With DFT-PBEsol, we obtain for SrTi2B2O7 [R32] (+3% uniaxial strain parallel to [11-20]) (remark: doubtful: the gap is so narrow that the bands may be crossed or inverted) a calculated band gap of 0.04 eV.
Calculations on BaIn2P2 [P6_3/mmc] with RPBE yield a calculated band gap of 0.00 eV.
With AM05, we obtain for Ge5Si3 [Cm] (-1% uniaxial strain parallel to [010]) (remark: doubtful: the gap is so narrow that the bands may be crossed or inverted) a calculated band gap of 0.07 eV.
Calculations on CaPbRu2O6 [I-42m] (at the lattice parameters of SrPbRu2O6) with DFT-PBEsol yield a calculated band gap of 0.00 eV.
Calculations on Si8CGe7 [C2] (+1.5% (001) biaxial strain, out-of-plane dimension fixed) with DFT-PBEsol yield a calculated band gap of 0.26 eV.
With DFT (LDA), we obtain for tetragonal PbTiO3 [P4mm] (at 4 GPa) a calculated band gap of 1.46 eV.
With HSE06@PBE, we obtain for SiCO4 [P21] (+2.4% biaxial strain in the (001) plane, other dimensions held) a calculated band gap of 8.28 eV.
With HSE06@PBE, we obtain for Ga7AlSb8 [Pmm2] a calculated band gap of 0.79 eV.